At the r2SCAN+rVV10 level, vacancy-compensated Tb-doped Pca2₁ Hf0.5Zr0.5O2, Tb on 6.25% of cation sites and vacancies on 1.56% of O sites (stress-free, one quasi-random Hf15Zr15Tb2O63 cell) shows a mean Bader charge of Tb of 2.19 e, a mean Bader charge of Hf of 2.73 e, a mean Bader charge of Zr of 2.69 e and a mean Bader charge of O of -1.36 e.